{"formula": "IrNbS₄", "case": "ultrathin sheet", "xc": "PBE", "⟨dNN⟩ [Å]": 2.422, "thickness excluding van der Waals radii [Å]": 3.068, "length of lattice vector a [Å]": 3.455, "lattice parameter b [Å]": 5.418, "Ir-site bond length averaged over the 6 nearest neighbours [Å]": 2.420}
{"formula": "aluminum tantalate", "sg": "I4₁md, #109", "case": "(001) biaxial strain, ε∥ = +3%, ε⊥ = 0", "xc": "PBE", "⟨dNN⟩ [Å]": 1.938, "shortest O nearest-neighbour distance [Å]": 1.931, "longest O–neighbour distance in the first coordination sphere [Å]": 2.066}